DFT results

SrCoCmO₄ (I4mm) by r2SCAN+U => conduction-band density-of-states effective mass 2.2 m0, conduction band effective density of states N_c at 300 K 8.3e+19 cm⁻³, spacing of the two lowest conduction bands in the spin channel of the CBM 0.56 eV, effective mass (holes) 3.3 m0, m_h* (DOS) 5.2 m0, hole effective density of states (Nv) at 300 K 3e+20 cm⁻³
O₈P₂U (C2/m) by r2SCAN+rVV10 => conduction-band density-of-states effective mass 37 m0, conduction band effective density of states N_c at 300 K 5.6e+21 cm⁻³, splitting between the lowest and second-lowest conduction bands 0.01 eV, effective mass (holes) 20 m0, in-plane effective mass of holes 21 m0, m_h* (DOS) 17 m0
CsNb4Br11 (Pmma) by r2SCAN+rVV10 => conduction-band density-of-states effective mass 2.8 m0, conduction band effective density of states N_c at 300 K 1.2e+20 cm⁻³, splitting between the lowest and second-lowest conduction bands 0.00 eV, effective mass (holes) 2.9 m0, m_h* (DOS) 5.5 m0, hole effective density of states (Nv) at 300 K 3.2e+20 cm⁻³
AtCl₄Tl (Fddd) by r2SCAN+rVV10 => conduction-band density-of-states effective mass 2.6 m0, conduction band effective density of states N_c at 300 K 1e+20 cm⁻³, splitting between the lowest and second-lowest conduction bands 0.00 eV, effective mass (holes) 2.6 m0, m_h* (DOS) 4.3 m0, hole effective density of states (Nv) at 300 K 2.2e+20 cm⁻³
ZnCrF6 (R-3) by r2SCAN+U => conduction-band density-of-states effective mass 8.0 m0, conduction band effective density of states N_c at 300 K 5.7e+20 cm⁻³, spacing of the two lowest conduction bands in the spin channel of the CBM 2.65 eV, energy offset to the CBM of the other spin channel 1.57 eV, effective mass (holes) 7.8 m0, m_h* (DOS) 11 m0
Ba₈Cr₃N₈ (C2/m) by DFT-r2SCAN => conduction-band density-of-states effective mass 4.6 m0, conduction band effective density of states N_c at 300 K 2.5e+20 cm⁻³, spacing of the two lowest conduction bands in the spin channel of the CBM 0.03 eV, effective mass (holes) 2.1 m0, m_h* (DOS) 2.7 m0, hole effective density of states (Nv) at 300 K 1.1e+20 cm⁻³
AuGeInS₃ (Cmcm) by DFT-r2SCAN => conduction-band density-of-states effective mass 0.33 m0, conduction band effective density of states N_c at 300 K 4.8e+18 cm⁻³, splitting between the lowest and second-lowest conduction bands 0.08 eV, effective mass (holes) 0.52 m0, m_h* (DOS) 0.98 m0, hole effective density of states (Nv) at 300 K 2.4e+19 cm⁻³
LiTlIn2I4 (P2/m) by r2SCAN+rVV10 => conduction-band density-of-states effective mass 0.41 m0, conduction band effective density of states N_c at 300 K 6.5e+18 cm⁻³, splitting between the lowest and second-lowest conduction bands 0.05 eV, effective mass (holes) 0.29 m0, m_h* (DOS) 0.28 m0, hole effective density of states (Nv) at 300 K 3.7e+18 cm⁻³
cubic CaSiO3 perovskite (Pm-3m) by DFT-r2SCAN => conduction-band density-of-states effective mass 0.39 m0, conduction band effective density of states N_c at 300 K 6.1e+18 cm⁻³, splitting between the lowest and second-lowest conduction bands 0.76 eV, effective mass (holes) 1.5 m0, m_h* (DOS) 3.9 m0, hole effective density of states (Nv) at 300 K 2e+20 cm⁻³
F₁₁Ni₆O (P1) by r2SCAN+U => conduction-band density-of-states effective mass 18 m0, conduction band effective density of states N_c at 300 K 1.9e+21 cm⁻³, spacing of the two lowest conduction bands in the spin channel of the CBM 2.75 eV, effective mass (holes) 12 m0, m_h* (DOS) 8.5 m0, hole effective density of states (Nv) at 300 K 6.2e+20 cm⁻³
As₂Ba₃S₈ (P2₁/c) by r2SCAN+rVV10 => conduction-band density-of-states effective mass 0.70 m0, conduction band effective density of states N_c at 300 K 1.5e+19 cm⁻³, splitting between the lowest and second-lowest conduction bands 0.15 eV, effective mass (holes) 1.2 m0, m_h* (DOS) 1.8 m0, hole effective density of states (Nv) at 300 K 6.3e+19 cm⁻³
Ti2Pt2AlSb (I-42d) by DFT-r2SCAN => conduction-band density-of-states effective mass 1.2 m0, conduction band effective density of states N_c at 300 K 3.4e+19 cm⁻³, splitting between the lowest and second-lowest conduction bands 0.00 eV, effective mass (holes) 2.4 m0, m_h* (DOS) 9.4 m0, hole effective density of states (Nv) at 300 K 7.3e+20 cm⁻³